crystal & symmetry & system & method & remark & result \\
\hline
rutile stannic oxide & P4$_{2}$/mnm, No. 136 & N$_\text{O}$–Zn$_\text{Sn}$, charge -2, spin 1/2, about C2v symmetry, nucleus: N with 1 Zn at 2.06 Å and 2 Sn at 2.08 Å, part of the defect and with the most spin & DD-PBE0 on HSE06 geometries & - & isotropic ¹⁴N hyperfine coupling a 26.6 MHz; axial ¹⁴N hyperfine coupling b (A∥ = a + 2b) 41.2 MHz; quadrupole coupling eQVzz/h of ¹⁴N 4.28 MHz; net spin on the atom (in its Voronoi cell) 0.942 electrons \\
HfZrO4 & Pc & Mg on Hf's site next to Ta on Hf's site, polar orthorhombic phase, Hf and Zr in alternate (001) planes, charge -1 & r²SCAN & such values missed their lab check, which had only other elements & initial-state Zr 3d binding-energy shift from the perfect crystal (one atom 3.3 Å from the defect's centre) -0.32 eV; initial-state Hf 4f binding-energy shift from the perfect crystal (one atom 5.4 Å from the defect's centre) -0.32 eV \\